Calculated properties

compound; method; remark; result
rhombohedral PtCoO2(01-12)/monoclinic TaAs2(100) junction; r2SCAN+rVV10; -; "W_sep 2.44 J/m^2; shortest distance across the interface 1.99 Å; work function difference (PtCoO2 minus TaAs2) -0.04 eV"
amorphous Hf0.7Ca0.3O1.7 on 4H-SiC; r2SCAN with hybrid band edges; "a learned potential made the glass; this method failed a lab check: barrier for electrons"; conduction band offset (CBO, Hf0.7Ca0.3O1.7 minus 4H-SiC) 0.798 eV